| Formula | Space group | System | Functional | Remark | Result |
|---|---|---|---|---|---|
| hexagonal BN | - | magnesium on the boron site neighboring magnesium on the boron site, at the measured lattice, charge -1, spin 1/2, about C1 symmetry, nucleus: N with 3 B at 1.41 to 1.48 Å, 2.42 Å from the atom with the most spin | r²SCAN on HSE06 geometries | this charge is never the stable one | ¹⁴N quadrupole coupling constant e²qQ/h 0.55 MHz; net spin within the atom's Voronoi cell 0.023 electrons |
| wurtzite AlN | P6₃mc | interstitial hydrogen atom neighboring yttrium on the aluminum site, charge 0, spin 1/2, about Cs symmetry, nucleus: N with 3 Al at 1.87 Å and 1 Y at 2.22 Å, 2.28 Å from the atom with the most spin | r²SCAN on HSE06 geometries | this charge is never the stable one | ¹⁴N quadrupole coupling constant e²qQ/h -1.02 MHz; net spin within the atom's Voronoi cell 0.041 electrons |
| hexagonal La₂O₃ | P3̄m1 | nitrogen on the oxygen site neighboring germanium on the lanthanum site, charge +1, spin 1/2, on the O site with 4 La at a mean 2.39 Å, about C1 symmetry, nucleus: N with 1 Ge at 1.83 Å and 4 La at 2.61 to 3.26 Å, part of the defect and with the most spin | PBEsol on HSE06 geometries | this charge is never the stable one; the sign means little, as η is near 1 | ¹⁴N quadrupole coupling constant e²qQ/h 3.71 MHz |
| β-Si₃N₄ | P6₃/m | silver on the silicon site, charge -1, spin 1, about Cs symmetry, nucleus: N with 2 Si at 1.67 to 1.68 Å and 1 Ag at 2.08 Å, 2.08 Å from the atom with the most spin | r²SCAN on HSE06 geometries | the sign means little, as η is near 1 | ¹⁴N quadrupole coupling constant e²qQ/h -3.46 MHz |
| m-ZrO₂ | - | nitrogen on the oxygen site neighboring chlorine on the oxygen site, charge +3, spin 1/2, on the O site with 3 Zr at a mean 2.09 Å and the O site with 3 Zr at a mean 2.09 Å, about C1 symmetry, nucleus: N with 1 O at 1.37 Å and 2 Zr at 2.15 to 2.26 Å, part of the defect and with the most spin | r²SCAN on HSE06 geometries | - | ¹⁴N quadrupole coupling constant e²qQ/h -6.74 MHz; net spin within the atom's Voronoi cell 0.748 electrons |
| diamond (C) | - | substitutional silicon dopant neighboring a substitutional nitrogen dopant, charge 0, spin 1/2, about Cs symmetry, nucleus: N with 2 C at 1.44 Å and 1 Si at 1.65 Å, part of the defect, 2.04 Å from the atom with the most spin | DD-PBE0 on HSE06 geometries | the sign means little, as η is near 1 | ¹⁴N quadrupole coupling constant e²qQ/h -4.02 MHz |